Computed values

| Compound | Symmetry | Theory | Result |
|---|---|---|---|
| BaRhIn6 | P4/mmm | DFT (r2SCAN) | ε2 at 3 eV excluding the intraband (Drude) term 12; ε2 at 5 eV excluding the intraband (Drude) term 5.1 |
| CaPtGa | P6_3/mmc | DFT (r2SCAN) | ε2 at 3 eV excluding the intraband (Drude) term 6.2; ε2 at 5 eV excluding the intraband (Drude) term 5.5 |
| NbFe2B4 | Immm | DFT (r2SCAN) | ε2 at 0.5 eV excluding the intraband (Drude) term 57; ε2 at 0.75 eV excluding the intraband (Drude) term 46; ε2 at 1 eV excluding the intraband (Drude) term 34; ε2 at 1.25 eV excluding the intraband (Drude) term 27; ε2 at 1.5 eV excluding the intraband (Drude) term 25; ε2 at 2 eV excluding the intraband (Drude) term 23 |
| Sr2Cu3AlGe4 | P-4m2 | DFT (r2SCAN) | ε2 at 3 eV excluding the intraband (Drude) term 15; ε2 at 5 eV excluding the intraband (Drude) term 7.8 |
| NiTe | R-3m | r²SCAN+rVV10 | ε2 at 3 eV excluding the intraband (Drude) term 3.8; ε2 at 5 eV excluding the intraband (Drude) term 5.5 |
| BaAg2In2 | C2/c | DFT (r2SCAN) | ε2 at 3 eV excluding the intraband (Drude) term 8.9; ε2 at 5 eV excluding the intraband (Drude) term 3.8 |
| MnRhGa2 | P4/mmm | DFT (r2SCAN) | ε2 at 3 eV excluding the intraband (Drude) term 12; ε2 at 5 eV excluding the intraband (Drude) term 8.3 |
| IrS2 | C2/m | DFT (r2SCAN) | ε2 at 0.5 eV excluding the intraband (Drude) term 14; ε2 at 0.75 eV excluding the intraband (Drude) term 9.7; ε2 at 1 eV excluding the intraband (Drude) term 12; ε2 at 1.25 eV excluding the intraband (Drude) term 14; ε2 at 1.5 eV excluding the intraband (Drude) term 13; ε2 at 2 eV excluding the intraband (Drude) term 8.7 |
| La3In7 | Cmmm | DFT (r2SCAN) | ε2 at 3 eV excluding the intraband (Drude) term 8.5; ε2 at 5 eV excluding the intraband (Drude) term 7.6 |
| Ti2NbFe | P4/mmm | DFT (r2SCAN) | ε2 at 3 eV excluding the intraband (Drude) term 24; ε2 at 5 eV excluding the intraband (Drude) term 10 |
| Sc4SbTeSe2 | P2/m | DFT (r2SCAN) | ε2 at 3 eV excluding the intraband (Drude) term 8.6; ε2 at 5 eV excluding the intraband (Drude) term 7.6 |
| YScAl | P-62m | DFT (r2SCAN) | ε2 at 3 eV excluding the intraband (Drude) term 7.4; ε2 at 5 eV excluding the intraband (Drude) term 5.8 |
| TaRh2Cu | Fm-3m | DFT (r2SCAN) | ε2 at 3 eV excluding the intraband (Drude) term 22; ε2 at 5 eV excluding the intraband (Drude) term 9.1 |
| ZrRu3B | Pm-3m | DFT (r2SCAN) | ε2 at 3 eV excluding the intraband (Drude) term 39; ε2 at 5 eV excluding the intraband (Drude) term 11 |
| Sr2Ir2Ga3 | C2/m | DFT (r2SCAN) | ε2 at 3 eV excluding the intraband (Drude) term 9.7; ε2 at 5 eV excluding the intraband (Drude) term 5.7 |
| Cu2Au3Zn4 | Immm | DFT (r2SCAN) | ε2 at 0.5 eV excluding the intraband (Drude) term 118; ε2 at 0.75 eV excluding the intraband (Drude) term 56; ε2 at 1 eV excluding the intraband (Drude) term 30; ε2 at 1.25 eV excluding the intraband (Drude) term 18; ε2 at 1.5 eV excluding the intraband (Drude) term 11; ε2 at 2 eV excluding the intraband (Drude) term 6.3 |
| MnFePt6 | P4/mmm | DFT (r2SCAN) | ε2 at 0.5 eV excluding the intraband (Drude) term 48; ε2 at 0.75 eV excluding the intraband (Drude) term 47; ε2 at 1 eV excluding the intraband (Drude) term 40; ε2 at 1.25 eV excluding the intraband (Drude) term 37; ε2 at 1.5 eV excluding the intraband (Drude) term 37; ε2 at 2 eV excluding the intraband (Drude) term 31 |
| YHfP2 | R-3m | DFT (r2SCAN) | ε2 at 3 eV excluding the intraband (Drude) term 11; ε2 at 5 eV excluding the intraband (Drude) term 9.8 |
| Ca4YAu5 | P4/mmm | DFT (r2SCAN) | ε2 at 3 eV excluding the intraband (Drude) term 6.3; ε2 at 5 eV excluding the intraband (Drude) term 5.8 |
| BaPd4Pt | Cmmm | DFT (r2SCAN) | ε2 at 0.5 eV excluding the intraband (Drude) term 48; ε2 at 0.75 eV excluding the intraband (Drude) term 33; ε2 at 1 eV excluding the intraband (Drude) term 29; ε2 at 1.25 eV excluding the intraband (Drude) term 30; ε2 at 1.5 eV excluding the intraband (Drude) term 28; ε2 at 2 eV excluding the intraband (Drude) term 18 |
| Mg4In5Ga | P4/mmm | DFT (r2SCAN) | ε2 at 3 eV excluding the intraband (Drude) term 6.9; ε2 at 5 eV excluding the intraband (Drude) term 1.2 |
| Ba2Rh4InSn3 | P-4m2 | DFT (r2SCAN) | ε2 at 3 eV excluding the intraband (Drude) term 6.7; ε2 at 5 eV excluding the intraband (Drude) term 5.1 |
| Ba3Zn4Al2 | C2/m | DFT (r2SCAN) | ε2 at 3 eV excluding the intraband (Drude) term 12; ε2 at 5 eV excluding the intraband (Drude) term 4.5 |
| Y2RuZn | Fm-3m | DFT (r2SCAN) | ε2 at 0.5 eV excluding the intraband (Drude) term 64; ε2 at 0.75 eV excluding the intraband (Drude) term 35; ε2 at 1 eV excluding the intraband (Drude) term 14; ε2 at 1.25 eV excluding the intraband (Drude) term 18; ε2 at 1.5 eV excluding the intraband (Drude) term 14; ε2 at 2 eV excluding the intraband (Drude) term 13 |
| LaRuP2 | P21/m | DFT (r2SCAN) | ε2 at 0.5 eV excluding the intraband (Drude) term 27; ε2 at 0.75 eV excluding the intraband (Drude) term 19; ε2 at 1 eV excluding the intraband (Drude) term 14; ε2 at 1.25 eV excluding the intraband (Drude) term 18; ε2 at 1.5 eV excluding the intraband (Drude) term 19; ε2 at 2 eV excluding the intraband (Drude) term 17 |
| La2RuPdC | P4/mmm | DFT (r2SCAN) | ε2 at 3 eV excluding the intraband (Drude) term 8.8; ε2 at 5 eV excluding the intraband (Drude) term 6.9 |
| ZrNbAlC | P6_3mc | DFT (r2SCAN) | ε2 at 3 eV excluding the intraband (Drude) term 14; ε2 at 5 eV excluding the intraband (Drude) term 11 |
| Pd12Bi3Te | P4/mmm | DFT (r2SCAN) | ε2 at 0.5 eV excluding the intraband (Drude) term 73; ε2 at 0.75 eV excluding the intraband (Drude) term 32; ε2 at 1 eV excluding the intraband (Drude) term 26; ε2 at 1.25 eV excluding the intraband (Drude) term 21; ε2 at 1.5 eV excluding the intraband (Drude) term 28; ε2 at 2 eV excluding the intraband (Drude) term 34 |
| V2Rh9Zn | P4/mmm | DFT (r2SCAN) | ε2 at 3 eV excluding the intraband (Drude) term 20; ε2 at 5 eV excluding the intraband (Drude) term 5.8 |
| Mg3PdBi | P21/m | DFT (r2SCAN) | ε2 at 3 eV excluding the intraband (Drude) term 16; ε2 at 5 eV excluding the intraband (Drude) term 5.3 |
| ZrCoSi3 | Cmmm | DFT (r2SCAN) | ε2 at 0.5 eV excluding the intraband (Drude) term 45; ε2 at 0.75 eV excluding the intraband (Drude) term 32; ε2 at 1 eV excluding the intraband (Drude) term 22; ε2 at 1.25 eV excluding the intraband (Drude) term 19; ε2 at 1.5 eV excluding the intraband (Drude) term 16; ε2 at 2 eV excluding the intraband (Drude) term 19 |
| La6CuSe5 | C2/m | r²SCAN+rVV10 | ε2 at 3 eV excluding the intraband (Drude) term 4.8; ε2 at 5 eV excluding the intraband (Drude) term 6.4 |